Simulation summary

DFT-r2SCAN gives orthorhombic Ti12Zn3Sn [#47] a mean atoms-in-molecules (AIM) charge on Ti of 0.57 e, a mean atoms-in-molecules (AIM) charge on Zn of -1.68 e and a mean atoms-in-molecules (AIM) charge on Sn of -1.82 e.
DFT-r2SCAN predicts that paramelaconite (Cu4O3) has a mean atoms-in-molecules (AIM) charge on Cu of 0.84 e and a mean atoms-in-molecules (AIM) charge on O of -1.12 e.
DFT-r2SCAN predicts that Sr2Ag4Sn3Bi [P-4m2] has a mean atoms-in-molecules (AIM) charge on Sr of 1.44 e, a mean atoms-in-molecules (AIM) charge on Ag of -0.51 e, a mean atoms-in-molecules (AIM) charge on Sn of -0.21 e and a mean atoms-in-molecules (AIM) charge on Bi of -0.21 e.
DFT-r2SCAN predicts that BaSrCaZn [P4mm] has a mean atoms-in-molecules (AIM) charge on Ba of 0.19 e, a mean atoms-in-molecules (AIM) charge on Sr of 0.91 e, a mean atoms-in-molecules (AIM) charge on Ca of 0.73 e and a mean atoms-in-molecules (AIM) charge on Zn of -1.82 e.
r²SCAN+rVV10 gives triclinic C12H20N4O12P4 [#2] a mean atoms-in-molecules (AIM) charge on C of 0.22 e, a mean atoms-in-molecules (AIM) charge on H of 0.29 e, a mean atoms-in-molecules (AIM) charge on P of 3.85 e, a mean atoms-in-molecules (AIM) charge on O of -1.56 e and a mean atoms-in-molecules (AIM) charge on N of -1.28 e.
DFT-r2SCAN gives Ti4WAl3 [P4/mmm] a mean atoms-in-molecules (AIM) charge on Ti of 0.99 e, a mean atoms-in-molecules (AIM) charge on W of -1.95 e and a mean atoms-in-molecules (AIM) charge on Al of -0.67 e.
DFT-r2SCAN gives rhombohedral Sc4Au3Ga [#166] a mean atoms-in-molecules (AIM) charge on Sc of 1.61 e, a mean atoms-in-molecules (AIM) charge on Au of -1.80 e and a mean atoms-in-molecules (AIM) charge on Ga of -1.03 e.
DFT-r2SCAN predicts that Sr2Ag3ZnAl4 [P-4m2] has a mean atoms-in-molecules (AIM) charge on Sr of 1.38 e, a mean atoms-in-molecules (AIM) charge on Ag of -1.70 e, a mean atoms-in-molecules (AIM) charge on Zn of -0.80 e and a mean atoms-in-molecules (AIM) charge on Al of 0.79 e.
DFT-r2SCAN predicts that hexagonal LaMgIn [#189] has a mean atoms-in-molecules (AIM) charge on La of 1.27 e, a mean atoms-in-molecules (AIM) charge on Mg of 1.22 e and a mean atoms-in-molecules (AIM) charge on In of -2.49 e.
r²SCAN+U gives monoclinic Co2VO3(PO4) [#8] a mean atoms-in-molecules (AIM) charge on Co of 1.49 e, a mean atoms-in-molecules (AIM) charge on V of 2.35 e, a mean atoms-in-molecules (AIM) charge on P of 3.89 e and a mean atoms-in-molecules (AIM) charge on O of -1.32 e.
r²SCAN+rVV10 gives SbS24Cl3 [R3m] a mean atoms-in-molecules (AIM) charge on Sb of 1.64 e, a mean atoms-in-molecules (AIM) charge on S of 0.00 e and a mean atoms-in-molecules (AIM) charge on Cl of -0.56 e.
r²SCAN+rVV10 predicts that EuCl2·2H2O [C2/c] has a mean atoms-in-molecules (AIM) charge on Eu of 1.64 e, a mean atoms-in-molecules (AIM) charge on O of -1.26 e, a mean atoms-in-molecules (AIM) charge on H of 0.61 e and a mean atoms-in-molecules (AIM) charge on Cl of -0.78 e.
DFT-r2SCAN predicts that rhombohedral Ho3ScO6 [#148] has a mean atoms-in-molecules (AIM) charge on Ho of 2.17 e, a mean atoms-in-molecules (AIM) charge on Sc of 2.09 e and a mean atoms-in-molecules (AIM) charge on O of -1.43 e.
DFT-r2SCAN gives hexagonal Mn7B3 [#186] a mean atoms-in-molecules (AIM) charge on Mn of 0.47 e and a mean atoms-in-molecules (AIM) charge on B of -1.10 e.
DFT-r2SCAN predicts that monoclinic CsCr5Se8 [#12] has a mean atoms-in-molecules (AIM) charge on Cs of 0.81 e, a mean atoms-in-molecules (AIM) charge on Cr of 1.26 e and a mean atoms-in-molecules (AIM) charge on Se of -0.89 e.
DFT-r2SCAN gives tetragonal WCo3 [#139] a mean atoms-in-molecules (AIM) charge on W of 0.68 e and a mean atoms-in-molecules (AIM) charge on Co of -0.23 e.
r²SCAN+rVV10 gives hexagonal TlScSe2 [#194] a mean atoms-in-molecules (AIM) charge on Tl of 0.57 e, a mean atoms-in-molecules (AIM) charge on Sc of 1.80 e and a mean atoms-in-molecules (AIM) charge on Se of -1.19 e.
DFT-r2SCAN predicts that monoclinic Hf2Ni3Cu2 [#12] has a mean atoms-in-molecules (AIM) charge on Hf of 1.61 e, a mean atoms-in-molecules (AIM) charge on Ni of -0.73 e and a mean atoms-in-molecules (AIM) charge on Cu of -0.52 e.
DFT-r2SCAN predicts that orthorhombic HgBeSe2 [#33] has a mean atoms-in-molecules (AIM) charge on Hg of 0.45 e, a mean atoms-in-molecules (AIM) charge on Be of 1.64 e and a mean atoms-in-molecules (AIM) charge on Se of -1.04 e.
r²SCAN+U predicts that Cu2TiF8 [C2/m] has a mean atoms-in-molecules (AIM) charge on Cu of 1.48 e, a mean atoms-in-molecules (AIM) charge on Ti of 2.60 e and a mean atoms-in-molecules (AIM) charge on F of -0.70 e.
r²SCAN+U gives Bi2CoPtO8 [Cmmm] a mean atoms-in-molecules (AIM) charge on Bi of 2.56 e, a mean atoms-in-molecules (AIM) charge on Co of 1.51 e, a mean atoms-in-molecules (AIM) charge on Pt of 1.74 e and a mean atoms-in-molecules (AIM) charge on O of -1.05 e.
r²SCAN+rVV10 gives SrLaAuSe3 [P21/m] a mean atoms-in-molecules (AIM) charge on Sr of 1.52 e, a mean atoms-in-molecules (AIM) charge on La of 1.82 e, a mean atoms-in-molecules (AIM) charge on Au of -0.16 e and a mean atoms-in-molecules (AIM) charge on Se of -1.06 e.
DFT-r2SCAN predicts that tetragonal BaSrMg2 [#123] has a mean atoms-in-molecules (AIM) charge on Ba of 0.90 e, a mean atoms-in-molecules (AIM) charge on Sr of 1.13 e and a mean atoms-in-molecules (AIM) charge on Mg of -1.01 e.
DFT-r2SCAN gives YAcGeO5 [C2/c] a mean atoms-in-molecules (AIM) charge on Y of 2.25 e, a mean atoms-in-molecules (AIM) charge on Ac of 2.34 e, a mean atoms-in-molecules (AIM) charge on Ge of 2.41 e and a mean atoms-in-molecules (AIM) charge on O of -1.40 e.